First-principles data

Within scalar-relativistic Hartree-Fock, a neutral N atom interacting with a neutral Tl atom in vacuum (pair energy minus the sum of the isolated-atom energies, lowest state found) (remark: not checked against measurements) is found to have an interaction energy at a separation of 0.5 Å of 905.6 eV, an interaction energy at a separation of 0.6 Å of 504.9 eV and an interaction energy at a separation of 0.7 Å of 291.7 eV.
Within scalar-relativistic r2SCAN, a neutral Mo atom interacting with a neutral Xe atom in vacuum (pair energy minus the sum of the isolated-atom energies, lowest state found) (remark: not checked against measurements) is found to have an interaction energy at a separation of 1.4 Å of 60.37 eV, an interaction energy at a separation of 1.5 Å of 41.16 eV, an interaction energy at a separation of 1.6 Å of 28.21 eV, an interaction energy at a separation of 1.8 Å of 13.46 eV, an interaction energy at a separation of 2 Å of 6.640 eV and an interaction energy at a separation of 2.2 Å of 3.471 eV.